Calculated properties

Calculations on a (101)-oriented PbNiTi surface [P-4m2, #115] (nonmagnetic calculation) with DFT (PBEsol) yield a surface energy γ of 1.7 J m⁻².